First-principles data

Calculations on orthorhombic barium silver niobium sulfide BaAg$_2$NbS$_4$ (#23) with r²SCAN yield a formation energy from the elements of -1.05 eV/atom.
With GGA-PBEsol, we obtain for Zr4RhCu (Cmmm) a formation energy from the elements of -0.35 eV/atom.
Calculations on rhombohedral Cd$_2$Zn$_2$SeTe$_3$ (#160) with GGA-PBEsol yield a formation energy from the elements of -0.42 eV/atom.
Calculations on tetragonal Nb-Zn-In compound NbZnIn$_2$ (#123) with r2SCAN+SOC yield a formation energy from the elements of 0.02 eV/atom.
Calculations on PdSe6Br2 (P-1) with rVV10 yield a formation energy from the elements of -0.21 eV/atom.
With GGA-PBEsol, we obtain for Hf2AlC (R-3m) a formation energy from the elements of -0.70 eV/atom.
With vdW-DF3-opt2, we obtain for tetragonal La-Ir-Al compound LaIr$_2$Al$_2$ (#139) a formation energy from the elements of -0.82 eV/atom.
With GGA-PBEsol, we obtain for SnHgBe2Te4 (P3m1) a formation energy from the elements of -0.13 eV/atom.
With mBEEF, we obtain for orthorhombic cesium palladium platinum hydride Cs$_4$PdPtH$_4$ (#65) a formation energy from the elements of -0.34 eV/atom.
Calculations on triclinic Hg$_6$S$_2$TeSe$_3$ (#1) with optB86b-vdW (remark: doubtful: it includes the strain energy of another functional's geometry) yield a formation energy from the elements of -0.13 eV/atom.
With PET-OMAD-S (machine-learned potential), we obtain for orthorhombic yttrium scandium aluminum nitride Y$_3$Sc$_2$AlN$_6$ (#65) a formation energy from the elements of -1.66 eV/atom.
Calculations on monoclinic SrSF$_6$ (#5) with GGA-PBEsol yield a formation energy from the elements of -2.45 eV/atom.